| crystal | space group | case | functional | energy of the first peak relative to the first inflection point [eV] |
|---|---|---|---|---|
| KBa2CrO4(PO4) | #160 | element: O, hole: whole | r²SCAN | 0.3 |
| BaBOF3 | #14 | element: B, hole: whole | r²SCAN | 0.4 |
| ammonium hexafluorosilicate ((NH4)2SiF6) | #225 | - | r²SCAN | 0.6 |
| SOF2 | Pca21 | - | r²SCAN | 0.7 |
| CuCoO2 | P63/mmc | - | r²SCAN | 0.5 |
| SiS2F12 | R-3 | element: S, hole: whole | r²SCAN | 0.4 |
| IrP3O9 | #9 | - | r²SCAN | 0.5 |
| (NH4)2HfBr6 | #225 | element: N, hole: whole | r²SCAN | 0.4 |
| NH4F | P63mc | - | r²SCAN | 2.6 |
| SnB2O3F2 | #157 | element: B, hole: whole | r²SCAN | 2.9 |